{"formula": "cubic silicon (Si)", "sg": "#227", "case": "uniaxial tension along [100] superimposed on a constant hydrostatic pressure of 4 GPa, other stress components relaxed, stress and strain relative to the hydrostatic state", "xc": "HSE06 on r2SCAN geometries", "remark": "on a coarse k-mesh that may miss the band edges", "Eg at the highest stress reached with r2SCAN [eV]": 0.00}